Computed values

| crystal | symmetry | system | functional | remark | result |
|---|---|---|---|---|---|
| Ta3Cu2C2 | R-3m | - | r²SCAN | - | net magnetization 0.00 Bohr magnetons per atom |
| ZnGaF5 | C2/c | (001) surface | r²SCAN | - | specific surface energy 0.43 J/m^2 |
| LiNi4CoO6 | C2/m | - | r2SCAN+rVV10 | - | E_form -1.37 eV atom⁻¹ |
| sanbornite (BaSi2O5) | - | - | r²SCAN | - | area-weighted mean surface energy from the Wulff construction 0.90 J/m^2; Wulff area fraction of the main facet family 51 %; particle flatness (Wulff model) 1.99; elongation of the Wulff shape 1.13; sphericity (Wulff construction) 0.82; formation energy E_f of 5 nm NPs -3.051 eV atom⁻¹ |
| AlAsO3 | R-3 | - | HSE | - | E_form -2.19 eV atom⁻¹ |
| CuLi3Cl4 | Pmn21 | - | r²SCAN | - | cell volume per atom 20.1 Å^3/atom |
| Nb6Ti5CdO26 | P2/m | - | r²SCAN | - | net magnetization 0.00 Bohr magnetons per atom |
| KBC7 | Pm | - | r²SCAN | - | calculated density 1.89 g cm⁻³; formation energy with respect to competing phases 23 meV/atom; atomisation energy per atom 6.82 eV atom⁻¹; DOS(EF) 0.04 per eV per atom |
| W2ScTlO8 | P2/c | - | r²SCAN | - | E_form -2.51 eV atom⁻¹ |
| TiNi12In2Ga13 | F-43m | (110) surface | r²SCAN | on the TiNi6In2Ga5 side of (110), C next to Ti, H to Ni and Ti | r2SCAN E_act for surface dissociation of CH4 (gas-phase initial state) 0.59 eV; CH4 dissociation barrier relative to the adsorbed molecule at the r2SCAN level 0.87 eV; transition-state (TS) energy for CH4 splitting at the r2SCAN level 0.59 eV; r2SCAN dissociative adsorption energy of CH4 (adjacent fragments) 0.27 eV |
| ordered Cd0.5Zn0.5Te0.5Se0.5 | R3m | - | r2SCAN+rVV10 | - | modulus of rigidity 19 GPa; elastic modulus 51 GPa |
| Zn17ScLa17GeSi18 | Pm | - | r²SCAN | - | cell volume per atom 22.3 Å^3/atom |